Task: estimate the PET-OMAD-S (machine-learned potential) result for ordered Cd₀.₅Zn₀.₅S₀.₂₅Se₀.₇₅ [P3m1, no. 156].
Answer: K0 58 GPa

Q: What does rev-vdW-DF2 give for Pt3Mg [Cmmm]?
A: The K0 is 201 GPa.

Q: What does PET-MAD-S 1.6 (machine-learned potential) give for MgZn4O5 [I-4m2]?
A: The K0 is 141 GPa.

Q: What does DFT (PBEsol) give for Re₃Ti₅ [P4/mmm, no. 123]?
A: The K0 is 182 GPa.

Task: estimate the DFT (PBEsol) result for Na2AuCoO4 [Cm] (remark: doubtful: it relaxed to a cell whose proportions differ from the given one's by over 8%).
Answer: K0 48 GPa

Task: estimate the DFT (PBEsol) result for CaScLiS3 [C2/m].
Answer: K0 67 GPa

Task: estimate the PET-MAD-S 1.6+D3(BJ) (machine-learned potential) result for ordered CsK₀.₅Rb₀.₅Se₀.₇₅S₀.₂₅ [Fmm2, no. 42].
Answer: K0 16 GPa

Task: estimate the DFT (PBEsol) result for Mg₃Pt₂Rh [P4/mmm, no. 123].
Answer: K0 133 GPa

Task: estimate the HSE06 hybrid DFT result for GaSbSSe₃ [P1, no. 1].
Answer: K0 15 GPa

Q: What does HSE06 hybrid DFT give for CaLu2AlO [P4/mmm]?
A: The K0 is 76 GPa.

Q: What does DFT (PBEsol) give for AuBPAs [Pmm2]?
A: The K0 is 122 GPa.

Q: What does DFT (PBEsol) give for Nb3Zn [Pm-3n]?
A: The K0 is 173 GPa.

Q: What does SevenNet-l3i5 (machine-learned potential) give for BaSrGa4O8 [F-43m]?
A: The K0 is 129 GPa.

Task: estimate the PET-MAD-S 1.6 (machine-learned potential) result for GaYTe₂ [Amm2, no. 38].
Answer: K0 49 GPa

Task: estimate the SevenNet-l3i5 (machine-learned potential) result for Rb₂TeO₄ (rubidium tellurate) [I4/mmm, no. 139].
Answer: K0 38 GPa

Task: estimate the PET-OMAD-S (machine-learned potential) result for InGa4As4Sb [R3m].
Answer: K0 56 GPa

Task: estimate the DFT (PBEsol) result for HfZr2Rh6Ga3 [Immm].
Answer: K0 204 GPa

Q: What does DFT (PBEsol) give for ZnNiY₂ [P4/mmm, no. 123]?
A: The K0 is 79 GPa.

Task: estimate the DFT (PBEsol) result for GaZnNiLa [R3m, no. 160].
Answer: K0 82 GPa

Task: estimate the PET-OMat-S (machine-learned potential) result for MoPb₂CaO₆ [C2/m, no. 12].
Answer: K0 97 GPa

Task: estimate the SevenNet-l3i5 (machine-learned potential) result for K₂PBr₅ [I4mm, no. 107].
Answer: K0 9 GPa

Q: What does MACE-MPA-0 (machine-learned potential) give for Ga₂CuLaCd [I4̄m2, no. 119]?
A: The K0 is 68 GPa.

Task: estimate the DFT (PBEsol) result for Ag₅Zr [Cmmm, no. 65].
Answer: K0 119 GPa

Q: What does PET-OMat-S (machine-learned potential) give for FeAlB₂O₆ [R3̄, no. 148] (remark: not the ground state)?
A: The K0 is 193 GPa.

Q: What does r2SCAN meta-GGA give for In₂Ag₃NiAu₂ [C222, no. 21]?
A: The K0 is 117 GPa.

Task: estimate the PET-OMAD-S (machine-learned potential) result for InAl4Sb5 [I-4].
Answer: K0 49 GPa

Task: estimate the HSE06 hybrid DFT result for In₄AgCu [P4/mmm, no. 123].
Answer: K0 55 GPa

Task: estimate the HSE06 hybrid DFT result for AlSr₂O₄ [I4/mmm, no. 139].
Answer: K0 119 GPa

Task: estimate the DFT (PBEsol) result for MoNbTaP₃ [R3, no. 146].
Answer: K0 216 GPa

Q: What does DFT (PBEsol) give for NbTi₃Si₈ [Cm, no. 8]?
A: The K0 is 149 GPa.

Q: What does PET-OMat-S (machine-learned potential) give for AuLa₂Ge [Amm2, no. 38]?
A: The K0 is 60 GPa.

Task: estimate the DFT (PBEsol) result for Cd₃Mg₂Ca [P4/mmm, no. 123].
Answer: K0 44 GPa